Calculated properties

formula & symmetry & system & method & remark & result \\
\hline
tetragonal Ni3Pd & I4/mmm, tetragonal & - & MACE-MPA-0 (machine-learned potential) & - & lowest ω_opt(Γ) (< 0 if imaginary) 119.5 cm^-1 \\
rhombohedral CoGaB2O6 & R-3, rhombohedral & no spin & PBEsol & - & unit-cell parameter a 4.517 Å; length of lattice vector c 13.90 Å; ρ 4.998 g/cm³; mean nearest-neighbour distance 1.495 Å \\
monoclinic Cs3Tl2GaO6 & C2/m, monoclinic & +1.5% biaxial strain in the (010) plane & HSE06 & - & largest Cs–ligand distance in the first coordination shell 3.447 Å; strain component in the direction normal to (010) -1.346 % \\
monoclinic Sn2H2Cl4 & P2_1/c, monoclinic & - & PBEsol+D3 & doubtful: it relaxed to a cell whose proportions differ from the given one's by over 8% & hole effective mass (harmonic mean over directions) 1.341 mₑ \\
hexagonal YTlSeTe & P-6m2, hexagonal & - & BEEF-vdW & - & lowest ω_opt(Γ) (< 0 if imaginary) 30.26 cm^-1 \\
tetragonal Sn3Zn3Se5Te & P4mm, tetragonal & - & HSE06 & - & computed electronic band gap 0.00 eV \\
monoclinic GaAl3As2P2 & Pm, monoclinic & -4.5% uniaxial strain along [010], other dimensions held & HSE06@PBE & - & computed E_g (direct) 1.698 eV \\
monoclinic WTiNb2O8 & Cm, monoclinic & - & r2SCAN & - & near-Fermi-level density of states (DOS, window half-width ≈ 0.4 eV) 0.223 states/eV per atom \\